First-principles data

- c-boron arsenide, interstitial H atom next to an As vacancy defect, charge +1, C3v symmetry, local vibrational mode: the 2nd highest of 3 found about its light atoms, a bend or wag of H across its bond to B, 2-fold degenerate: PBEsol at r²SCAN's lattice vibrational wavenumber in the harmonic approximation using a cell with 64 sites and a single k point 801 cm⁻¹
- wurtzite aluminum nitride, Li atom occupying an Al lattice site next to a Li atom occupying an Al lattice site, ground-state structure at each charge state q: HSE06 (remark: the pair may not be bound; not checked against measurements) defect level E(-2/-3) − Ev, hydrostatic strain with ΔV/V₀ = -1.5% 2.198 eV, defect level E(-2/-3) − Ev, hydrostatic strain with ΔV/V₀ = +1.5% 2.183 eV, Fermi level above EV at which the stable charge state changes between -2 and -3, with -2% biaxial strain in the (001) plane 2.446 eV, Fermi level above EV at which the stable charge state changes between -2 and -3, with +2% biaxial strain in the (001) plane 1.945 eV, Fermi level above EV at which the stable charge state changes between -2 and -3, for the lowest-energy defect orientation at -1% strain under uniaxial stress along [100] 2.251 eV, Fermi level above EV at which the stable charge state changes between -2 and -3, for the lowest-energy defect orientation at +1% strain under uniaxial stress along [100] 2.160 eV